First-principles data

Y4ZrN5 in I4/m, tetragonal / r2SCAN meta-GGA / cell volume per atom: 14.0 A^3/atom